Relaxed structures from a DFT study of In on Ga's site at the Ga core of the 30° Shockley partial in GaP (F-43m)

They can include metastable forms and reference structures, such as a clean host or a free molecule. Learned potentials proposed many of the starting structures, and made any amorphous part.

The defect in the dipole's cell (Ga287InP288), relaxed in r2SCAN:
576
Lattice="20.6184 -18.908 0.9328 19.5518 18.908 -0.8187 0 0 15.4207" pbc="T T T"
P 12.016 9.045 -0.344
Ga 27.613 9.847 -0.285
P 16.533 5.896 -0.174
Ga 25.439 6.671 -0.195
P 18.739 9.033 -0.156
P 25.409 9.031 -0.201
Ga 14.261 9.822 -0.223
P 14.288 12.187 -0.199
Ga 16.595 3.54 -0.11
Ga 23.269 3.529 -0.098
P 23.219 5.888 -0.145
Ga 18.764 6.674 -0.143
Ga 20.967 9.815 -0.15
P 20.969 12.175 -0.117
Ga 16.53 12.969 -0.126
Ga 23.189 12.96 -0.144
P 23.212 15.32 -0.072
Ga 21.174 0.382 0.044
P 16.595 15.329 -0.043
Ga 18.835 16.132 -0.018
P 12.47 -0.44 0.14
Ga 14.625 0.398 0.052
Ga 25.827 -2.748 0.231
Ga 12.492 -2.806 0.277
P 28.169 -6.672 0.388
Ga 10.315 -6.055 0.45
P 30.43 -3.452 0.389
Ga 30.409 -5.837 0.481
P 10.345 -3.74 0.456
P 8.065 -6.724 0.567
Ga 5.862 -2.787 0.688
Ga 32.704 -2.716 0.824
P 5.908 -0.409 0.823
Ga 3.76 0.426 0.929
P 39.648 -0.407 1.059
Ga 37.445 0.394 1.116
P 32.885 -0.377 1.226
P 4.061 2.774 1.156
Ga 6.33 3.545 1.22
P 6.385 5.906 1.319
Ga 33.201 3.598 1.416
P 31.022 2.821 1.487
P 33.202 5.951 1.475
Ga 8.639 6.663 1.5
P 9.214 -0.6 1.616
P 10.985 2.699 1.625
Ga 28.747 6.761 1.593
P 28.735 9.102 1.619
Ga 10.895 9.859 1.559
Ga 13.212 3.532 1.733
P 13.161 5.893 1.659
P 26.559 5.9 1.726
Ga 15.401 6.677 1.739
P 15.386 9.039 1.718
Ga 24.3 9.812 1.736
P 17.719 2.747 1.841
P 24.377 2.743 1.83
Ga 19.943 3.53 1.85
Ga 26.582 3.533 1.767
P 19.882 5.888 1.793
Ga 22.107 6.67 1.784
P 22.079 9.029 1.774
Ga 17.622 9.82 1.77
P 17.638 12.181 1.804
P 24.294 12.17 1.766
Ga 19.868 12.969 1.822
P 28.885 -0.397 1.886
Ga 24.526 0.383 1.936
P 19.92 15.33 1.902
Ga 22.145 16.131 1.884
P 15.648 -0.399 2.033
P 22.315 -0.407 1.972
Ga 11.305 0.376 1.994
Ga 17.858 0.392 1.991
P 18.015 -16.144 2.12
Ga 20.237 -15.345 2.089
P 20.23 -3.546 2.107
Ga 15.777 -2.757 2.133
Ga 22.453 -2.764 2.109
P 20.297 -12.984 2.164
Ga 15.865 -12.182 2.22
Ga 22.528 -12.197 2.175
P 15.869 -9.825 2.244
P 22.55 -9.836 2.202
Ga 24.785 -9.054 2.246
Ga 18.089 -9.044 2.202
P 18.066 -6.686 2.187
P 24.777 -6.692 2.22
Ga 20.289 -5.904 2.171
P 13.571 -3.558 2.222
P 26.972 -3.541 2.2
Ga 29.206 -2.716 2.24
Ga 30.953 0.602 2.234
Ga 13.612 -5.917 2.262
Ga 27.014 -5.901 2.289
Ga 9.19 -2.887 2.308
P 29.28 -9.865 2.392
Ga 11.419 -9.069 2.369
P 11.404 -6.719 2.398
P 31.535 -6.67 2.443
Ga 6.955 -5.955 2.511
P 6.973 -3.604 2.562
Ga 7.215 0.393 2.631
Ga 33.789 -5.919 2.653
P 33.845 -3.56 2.735
Ga 36.108 -2.78 2.826
P 2.736 -0.408 2.861
Ga 0.538 0.403 2.918
P 36.347 -0.421 3.027
Ga 34.153 0.354 3.123
P 7.5 2.712 3.134
P 34.249 2.748 3.324
Ga 32.122 6.756 3.423
Ga 9.779 3.447 3.478
In 29.889 3.698 3.539
P 9.774 5.836 3.459
P 29.861 6.171 3.54
P 12.015 9.043 3.513
Ga 12.013 6.664 3.562
Ga 14.259 9.825 3.634
Ga 27.629 9.841 3.577
P 14.348 2.743 3.703
P 27.598 2.697 3.708
Ga 16.585 3.529 3.749
P 16.527 5.889 3.682
P 23.227 5.89 3.71
Ga 18.761 6.671 3.714
Ga 25.445 6.682 3.657
P 18.741 9.032 3.699
P 25.416 9.04 3.654
Ga 20.97 9.817 3.705
P 14.28 12.191 3.662
P 20.98 12.18 3.737
Ga 16.522 12.969 3.734
Ga 23.204 12.97 3.71
Ga 27.772 0.335 3.828
P 21.067 2.743 3.787
Ga 23.281 3.53 3.763
P 16.578 15.33 3.823
P 23.258 15.335 3.78
Ga 18.816 16.13 3.843
P 19 -0.401 3.911
P 25.579 -0.432 3.905
Ga 14.473 0.393 3.932
Ga 21.206 0.386 3.892
P 21.337 -16.138 4.011
Ga 23.574 -15.339 4.023
Ga 19.114 -2.758 4.026
P 12.229 -0.416 4.039
Ga 16.905 -15.352 4.065
P 16.961 -12.986 4.132
P 23.642 -12.979 4.106
Ga 19.183 -12.198 4.1
P 19.197 -9.835 4.128
Ga 21.424 -9.053 4.126
P 21.406 -6.694 4.108
Ga 16.957 -5.9 4.116
Ga 23.637 -5.917 4.133
P 23.576 -3.562 4.061
P 16.901 -3.544 4.057
Ga 12.439 -2.769 4.137
Ga 25.804 -2.775 4.094
Ga 25.884 -12.199 4.17
P 25.916 -9.833 4.187
Ga 14.771 -9.034 4.183
P 14.743 -6.684 4.175
P 28.172 -6.669 4.243
P 30.443 -3.449 4.239
P 12.562 -9.816 4.266
Ga 28.16 -9.046 4.293
Ga 10.26 -5.899 4.315
Ga 30.414 -5.836 4.333
P 10.221 -3.507 4.327
P 8.059 -6.713 4.426
Ga 5.935 -2.787 4.537
P 6.189 -0.42 4.633
Ga 32.739 -2.747 4.668
Ga 31.019 0.597 4.726
Ga 3.942 0.398 4.75
P 39.585 -0.409 4.932
Ga 37.385 0.397 5.001
P 4.092 2.761 5.001
P 33.075 -0.431 5.07
Ga 6.348 3.533 5.059
P 6.395 5.9 5.163
Ga 33.211 3.602 5.293
P 33.207 5.953 5.332
Ga 8.644 6.664 5.348
Ga 10.895 9.862 5.414
P 10.942 2.674 5.505
P 31.054 2.799 5.543
P 13.15 5.876 5.519
Ga 28.742 6.77 5.51
P 28.733 9.108 5.507
Ga 13.192 3.508 5.598
Ga 26.57 3.538 5.633
P 19.884 5.887 5.647
P 26.553 5.904 5.58
Ga 15.393 6.668 5.594
Ga 22.108 6.668 5.637
P 15.383 9.031 5.571
P 22.078 9.027 5.629
Ga 17.621 9.815 5.624
Ga 24.298 9.807 5.593
P 24.289 12.164 5.627
P 29.058 -0.352 5.724
P 17.724 2.747 5.693
P 24.369 2.742 5.709
Ga 19.946 3.529 5.704
P 17.64 12.177 5.655
Ga 19.871 12.967 5.672
P 19.927 15.33 5.747
Ga 22.152 16.136 5.724
P 15.669 -0.404 5.83
P 22.293 -0.41 5.846
Ga 17.873 0.391 5.813
Ga 24.495 0.382 5.82
Ga 20.228 -15.342 5.946
P 18.004 -16.142 5.979
P 20.293 -12.981 6.02
Ga 22.523 -12.19 6.032
P 18.064 -6.686 6.048
Ga 20.287 -5.906 6.031
P 13.575 -3.563 6.044
P 20.226 -3.548 5.969
Ga 15.779 -2.761 5.973
Ga 22.448 -2.766 5.97
Ga 11.175 0.366 6.045
Ga 15.869 -12.181 6.076
P 15.87 -9.824 6.104
P 22.55 -9.83 6.058
Ga 18.09 -9.044 6.062
Ga 24.787 -9.048 6.103
P 24.783 -6.685 6.075
Ga 13.617 -5.921 6.104
Ga 27.023 -5.89 6.144
P 26.991 -3.525 6.051
Ga 29.231 -2.686 6.087
P 29.281 -9.865 6.245
Ga 11.419 -9.072 6.196
P 11.407 -6.724 6.191
P 31.531 -6.667 6.3
Ga 6.949 -5.967 6.379
Ga 9.157 -2.885 6.377
Ga 33.783 -5.913 6.519
P 6.949 -3.62 6.456
P 33.83 -3.551 6.616
Ga 36.09 -2.768 6.693
P 2.768 -0.401 6.651
Ga 0.565 0.404 6.724
Ga 7.084 0.412 6.685
P 36.275 -0.405 6.925
Ga 34.065 0.419 7.045
P 7.463 2.74 7.011
P 9.156 -0.593 7.063
P 34.267 2.784 7.203
Ga 9.756 3.467 7.347
P 9.766 5.849 7.317
Ga 32.089 6.726 7.277
Ga 29.89 3.587 7.415
P 29.873 5.949 7.384
Ga 12.01 6.668 7.417
P 12.016 9.046 7.367
Ga 27.613 9.846 7.444
P 27.704 2.77 7.546
P 16.533 5.896 7.537
Ga 25.438 6.672 7.515
P 25.408 9.031 7.512
Ga 14.261 9.823 7.488
P 14.288 12.187 7.514
Ga 27.877 0.416 7.618
P 14.37 2.743 7.556
P 21.056 2.74 7.649
Ga 16.595 3.54 7.601
Ga 23.269 3.528 7.629
P 23.219 5.887 7.568
Ga 18.765 6.674 7.568
P 18.74 9.033 7.555
Ga 20.967 9.815 7.56
P 20.969 12.175 7.594
Ga 16.53 12.969 7.585
Ga 23.189 12.959 7.567
P 23.213 15.319 7.638
P 25.662 -0.396 7.731
P 16.595 15.33 7.668
Ga 18.836 16.132 7.693
P 18.96 -0.402 7.775
Ga 14.626 0.398 7.763
Ga 21.174 0.382 7.758
P 21.345 -16.138 7.856
Ga 16.925 -15.344 7.934
Ga 23.583 -15.342 7.865
P 16.882 -3.544 7.915
P 23.595 -3.544 7.914
Ga 19.099 -2.759 7.883
Ga 25.826 -2.749 7.941
P 12.471 -0.44 7.851
P 16.966 -12.981 7.991
P 23.646 -12.981 7.952
Ga 19.187 -12.193 7.958
Ga 25.89 -12.208 8.018
P 19.204 -9.832 7.984
P 25.917 -9.839 8.041
Ga 14.748 -9.049 8.04
Ga 21.43 -9.047 7.983
P 14.722 -6.69 8.033
P 21.416 -6.687 7.964
Ga 16.941 -5.904 7.973
Ga 23.647 -5.904 7.987
Ga 12.492 -2.806 7.989
P 12.526 -9.824 8.122
Ga 28.16 -9.049 8.147
P 28.169 -6.671 8.1
P 30.426 -3.45 8.099
Ga 10.315 -6.055 8.163
Ga 30.409 -5.836 8.191
P 10.345 -3.741 8.168
P 8.065 -6.724 8.286
Ga 5.863 -2.787 8.399
Ga 32.695 -2.701 8.535
P 5.909 -0.409 8.534
Ga 3.761 0.426 8.639
P 39.649 -0.408 8.77
Ga 37.446 0.395 8.828
P 32.871 -0.354 8.935
P 4.063 2.774 8.865
Ga 6.331 3.545 8.929
P 6.386 5.907 9.029
Ga 33.171 3.603 9.15
P 33.202 5.953 9.186
Ga 8.64 6.664 9.211
P 9.214 -0.6 9.326
P 10.984 2.699 9.335
P 30.958 2.888 9.338
Ga 28.757 6.731 9.32
P 28.741 9.079 9.341
Ga 10.895 9.861 9.269
Ga 13.211 3.532 9.443
P 13.161 5.893 9.369
P 26.558 5.901 9.434
Ga 15.4 6.677 9.449
P 15.386 9.038 9.428
Ga 24.298 9.812 9.448
Ga 26.611 3.537 9.49
P 19.882 5.888 9.504
Ga 22.106 6.671 9.496
P 22.078 9.03 9.485
Ga 17.622 9.82 9.48
P 17.638 12.181 9.514
P 24.293 12.17 9.477
Ga 19.868 12.969 9.532
P 28.887 -0.391 9.592
Ga 24.533 0.387 9.649
P 17.717 2.746 9.553
P 24.4 2.746 9.552
Ga 19.94 3.53 9.564
P 19.92 15.33 9.612
Ga 22.146 16.131 9.594
P 15.647 -0.4 9.744
P 22.32 -0.405 9.684
Ga 11.305 0.376 9.705
Ga 17.858 0.391 9.703
P 18.027 -16.144 9.836
Ga 20.245 -15.344 9.802
P 20.232 -3.544 9.818
Ga 15.776 -2.759 9.844
Ga 22.456 -2.761 9.821
P 20.3 -12.982 9.875
Ga 15.865 -12.182 9.931
Ga 22.53 -12.196 9.885
P 22.551 -9.834 9.913
Ga 18.088 -9.044 9.913
P 18.066 -6.686 9.898
P 24.778 -6.689 9.931
Ga 20.29 -5.903 9.883
P 13.571 -3.561 9.933
P 26.973 -3.536 9.91
Ga 29.206 -2.709 9.95
P 15.868 -9.826 9.955
Ga 24.787 -9.051 9.957
Ga 13.611 -5.921 9.974
Ga 27.015 -5.897 10
Ga 9.189 -2.887 10.02
Ga 30.942 0.625 9.951
P 29.28 -9.863 10.103
Ga 11.417 -9.075 10.081
P 11.403 -6.724 10.109
P 31.534 -6.667 10.154
Ga 6.953 -5.953 10.226
P 6.973 -3.602 10.275
Ga 7.215 0.394 10.341
Ga 33.787 -5.911 10.362
P 33.841 -3.549 10.444
Ga 36.106 -2.777 10.536
P 2.737 -0.408 10.572
Ga 0.54 0.403 10.628
P 36.342 -0.418 10.737
Ga 34.149 0.363 10.833
P 7.5 2.713 10.845
P 34.257 2.754 11.033
Ga 32.097 6.722 11.134
Ga 9.779 3.447 11.188
P 9.775 5.837 11.17
P 29.856 6.025 11.249
P 12.016 9.044 11.223
Ga 29.885 3.703 11.256
Ga 12.013 6.665 11.272
Ga 14.259 9.827 11.343
Ga 27.631 9.836 11.287
P 14.345 2.742 11.413
P 27.726 2.759 11.41
P 16.526 5.889 11.393
P 23.228 5.89 11.42
Ga 18.759 6.672 11.424
Ga 25.446 6.681 11.367
P 18.74 9.032 11.409
P 25.415 9.04 11.364
Ga 20.968 9.818 11.416
P 14.28 12.193 11.369
P 20.979 12.181 11.448
Ga 16.522 12.97 11.444
Ga 23.203 12.97 11.421
Ga 27.803 0.375 11.538
P 21.07 2.744 11.497
Ga 16.582 3.529 11.459
Ga 23.285 3.53 11.473
P 16.578 15.331 11.531
P 23.257 15.336 11.491
P 19.001 -0.402 11.621
P 25.605 -0.404 11.615
Ga 14.472 0.392 11.642
Ga 21.208 0.387 11.602
Ga 18.817 16.13 11.552
P 21.344 -16.138 11.721
Ga 23.579 -15.338 11.733
Ga 19.113 -2.76 11.737
P 12.229 -0.417 11.75
Ga 16.911 -15.348 11.774
P 16.965 -12.983 11.842
P 23.644 -12.978 11.816
Ga 19.186 -12.195 11.81
P 19.2 -9.832 11.838
Ga 21.427 -9.048 11.837
P 21.411 -6.688 11.819
Ga 16.952 -5.907 11.827
Ga 23.643 -5.907 11.843
P 16.9 -3.549 11.767
P 23.587 -3.549 11.771
Ga 12.439 -2.771 11.848
Ga 25.818 -2.755 11.804
Ga 25.886 -12.197 11.88
P 25.917 -9.831 11.898
Ga 14.758 -9.051 11.894
P 14.737 -6.696 11.885
P 30.442 -3.444 11.949
P 12.545 -9.843 11.977
Ga 28.161 -9.044 12.003
P 28.173 -6.666 11.953
Ga 10.259 -5.901 12.025
Ga 30.415 -5.832 12.044
P 10.22 -3.509 12.037
P 8.059 -6.717 12.137
Ga 5.934 -2.783 12.247
P 6.189 -0.417 12.343
Ga 32.734 -2.733 12.378
Ga 31.011 0.62 12.431
Ga 3.942 0.399 12.461
P 39.585 -0.409 12.641
Ga 37.385 0.397 12.71
P 4.093 2.762 12.712
P 33.064 -0.413 12.782
Ga 6.349 3.534 12.771
P 6.396 5.9 12.873
Ga 33.192 3.609 12.982
P 33.21 5.957 13.042
P 30.994 2.871 13.113
Ga 8.645 6.664 13.059
Ga 10.895 9.862 13.124
P 10.941 2.674 13.215
P 13.149 5.876 13.229
Ga 28.753 6.74 13.202
P 28.739 9.085 13.205
Ga 13.191 3.508 13.308
Ga 26.603 3.543 13.326
P 26.554 5.905 13.291
Ga 15.392 6.668 13.304
Ga 22.108 6.67 13.346
P 15.383 9.032 13.28
P 22.076 9.028 13.338
Ga 17.62 9.815 13.334
Ga 24.297 9.807 13.302
P 24.288 12.164 13.336
P 29.066 -0.341 13.44
P 17.722 2.746 13.401
P 24.394 2.746 13.407
Ga 19.943 3.53 13.411
P 19.884 5.888 13.356
P 17.64 12.177 13.365
Ga 19.87 12.968 13.383
Ga 22.152 16.136 13.434
P 15.668 -0.405 13.54
Ga 17.872 0.391 13.522
Ga 24.502 0.387 13.529
P 19.926 15.33 13.457
P 22.299 -0.406 13.555
P 18.012 -16.142 13.683
Ga 20.234 -15.341 13.655
P 20.295 -12.98 13.73
Ga 22.525 -12.188 13.742
Ga 20.288 -5.904 13.741
P 20.229 -3.545 13.679
Ga 15.778 -2.763 13.683
Ga 22.452 -2.763 13.68
Ga 15.871 -12.179 13.785
P 15.869 -9.823 13.815
P 22.552 -9.827 13.768
Ga 18.089 -9.043 13.771
Ga 24.789 -9.045 13.813
P 18.065 -6.685 13.758
P 24.786 -6.681 13.786
Ga 13.615 -5.925 13.813
P 13.574 -3.566 13.754
P 26.997 -3.518 13.762
Ga 29.236 -2.678 13.799
Ga 11.174 0.366 13.755
Ga 11.418 -9.077 13.904
P 11.406 -6.728 13.901
Ga 27.025 -5.884 13.854
P 29.282 -9.864 13.955
P 31.532 -6.666 14.01
Ga 6.947 -5.964 14.085
Ga 9.157 -2.884 14.086
Ga 33.784 -5.912 14.226
P 6.948 -3.618 14.165
P 33.832 -3.55 14.32
Ga 36.092 -2.768 14.403
P 2.768 -0.4 14.361
Ga 0.564 0.404 14.434
Ga 7.083 0.413 14.395
P 36.276 -0.405 14.633
P 7.463 2.741 14.723
P 9.156 -0.593 14.773
Ga 34.065 0.416 14.756
P 34.265 2.782 14.884
P 9.766 5.849 15.028
Ga 32.09 6.727 14.987
Ga 9.756 3.467 15.058
Ga 29.892 3.589 15.054
P 29.873 5.951 15.096
Ga 12.009 6.668 15.127
Ga 27.879 0.419 15.332
P 14.37 2.743 15.266
P 27.708 2.772 15.256
P 25.664 -0.394 15.442
P 21.056 2.74 15.35
P 18.96 -0.401 15.483
P 21.344 -16.138 15.567
Ga 16.923 -15.345 15.628
Ga 23.582 -15.342 15.576
P 16.882 -3.544 15.624
P 23.596 -3.544 15.624
Ga 19.099 -2.758 15.592
P 16.966 -12.981 15.699
P 23.645 -12.981 15.663
Ga 19.187 -12.193 15.667
Ga 25.889 -12.208 15.728
P 19.204 -9.831 15.693
Ga 21.431 -9.047 15.693
P 14.722 -6.689 15.743
P 21.416 -6.687 15.674
Ga 16.941 -5.903 15.683
Ga 23.648 -5.904 15.697
P 12.526 -9.824 15.833
P 25.917 -9.839 15.75
Ga 14.748 -9.048 15.75
Ga 28.16 -9.05 15.857
